Calculated properties

DFT-r2SCAN run on CSi₅ (Cm, monoclinic), Sb atom occupying a Si lattice site (Sb_Si) (site 3 of 10), site fraction 1/30 finished: density of states within about 0.4 eV of the Fermi energy = 0.110 states/eV per atom
DFT-HSE06 run on KTlCu2Cl4 (I222), (010) surface, 11.0 Å film finished: calculated minimum direct energy gap = 4.183 eV
DFT-HSE06 run on Y2IrSi2 (P4/mbm), (100) surface, 9.7 Å film finished: density of states within about 0.2 eV of the Fermi energy = 0.511 states/eV per atom
DFT-r2SCAN run on scheelite-type CaMoO4 (I41/a), Zn substituting for Mo, 1 in 4 (remark: doubtful) finished: maximum spin magnetic moment on a single atom = 0.723 μB
DFT-HSE06 run on chalcopyrite CdP₂Si finished: bulk modulus = 84 GPa [experiment: bulk modulus 97 GPa (chalcopyrite)]
DFT-r2SCAN run on Cu2CdSiS4 (Pmn21), Sb substituting for Cd, 1 in 4 finished: net magnetic moment of the simulation cell (spin only) = 1 μB, maximum spin magnetic moment on a single atom = 0.283 μB
DFT-r2SCAN run on BaFeMnP₂ (I4̄m2, tetragonal), (100) face, film thickness 3.8 Å finished: ⟨dNN⟩ = 2.449 Å, slab thickness between the outermost nuclei = 4.473 Å, shortest interatomic distance d_min = 2.205 Å
DFT-r2SCAN run on AlMo₄W (C2/m, monoclinic) finished: density of states within about 0.4 eV of the Fermi energy = 0.543 states/eV per atom, arithmetic mean of the Voigt and Reuss shear moduli = 116.6 GPa, polycrystalline Young's modulus (Hill) = 301.5 GPa, mixing energy relative to Mo₅Al and W₅Al in the C2/m structure = -22.44 meV atom⁻¹, Poisson's ratio from the Hill-averaged bulk and shear moduli = 0.293, longitudinal acoustic velocity (polycrystalline average) = 6.124 km/s
PET-OMat-S (machine-learned potential) run on PdTi₅ (P4/mmm, tetragonal), (110) face, film thickness 4.1 Å finished: surface formation energy = 1.44 J m-2
DFT-PBEsol run on Zr3Pt2PdAlIn2 (Amm2) finished: volume per atom = 18.5 Å³/atom
DFT-r2SCAN run on ordered In₀.₅Ga₀.₅P₀.₅Sb₀.₅ (P3m1, trigonal) finished: density of states within about 0.4 eV of the Fermi energy = 0.128 states/eV per atom
rVV10 run on rock-salt SrS (Fm-3m), (110) surface, 8.4 Å film finished: conduction band minimum below the vacuum level = 2.32 eV
DFT-PBEsol run on BaMgF4 (Cmc21), (010) surface, 21.9 Å film finished: conduction band minimum below the vacuum level = 1.35 eV
GW (G₀W₀@PBEsol) run on ordered Ga₀.₅Al₀.₂₅In₀.₂₅Se₀.₅S₀.₅ (Cm, monoclinic) finished: calculated electronic band gap = 1.78 eV
DFT-HSE06 run on Ga₂InSb₃ (Cmc2₁, orthorhombic), (110) face, film thickness 4.3 Å finished: conduction band minimum below the vacuum level = 3.52 eV
AM05 run on Y3Co2Sn3 (C2/m), (010) surface, 6.5 Å film finished: workfunction = 3.53 eV
DFT-PBEsol run on Au₂PtZn (P4mm, tetragonal), Mg atom occupying a Zn lattice site (Mg_Zn), site fraction 1/8 finished: density of states within about 0.4 eV of the Fermi energy = 0.310 states/eV per atom
AM05 run on Ag₂BiO₃ (Pc, monoclinic) (remark: doubtful: it includes the strain energy of another functional's geometry) finished: heat of formation = -0.51 eV per atom
DFT-r2SCAN run on Cu₃Si (C2/m, monoclinic), neutral C interstitial (Cᵢ), 32-atom supercell finished: density of states within about 0.4 eV of the Fermi energy = 0.257 states/eV per atom
MGGAC run on BiPdSe (P2₁3, cubic), (001) face, film thickness 9.6 Å finished: calculated electronic band gap = 0.00 eV [experiment: bulk BiPdSe (P213): band gap 0 eV (a metal, no gap)]
DFT-HSE06 run on Co₄CuNi₆Pt₃ (P1, triclinic) (remark: doubtful: it includes the strain energy of another functional's geometry) finished: heat of formation = -0.19 eV per atom
DFT-r2SCAN run on 3R delafossite CuO₂Y, As atom occupying an O lattice site (As_O), site fraction 1/14 finished: net magnetic moment of the simulation cell (spin only) = 1 μB, maximum spin magnetic moment on a single atom = 0.217 μB
DFT-r2SCAN run on La2Si2O7 (P1) finished: a-axis lattice constant = 6.768 Å, unit-cell parameter b = 6.951 Å, lattice parameter c = 6.988 Å
DFT-HSE06 run on NaCl-type NpTe, (110) face, film thickness 8.6 Å (remark: doubtful: it includes the strain energy of another functional's geometry) finished: surface formation energy = -0.15 J m-2